Computed values

| Formula | Space group | Theory | Result |
|---|---|---|---|
| Sr2AlSbO6 | Fm-3m | DFT-HSE06 | calculated least direct gap 4.23 eV |
| Ca2Y2O5 | No. 12 | DFT-r2SCAN | volume 15 Å³/atom |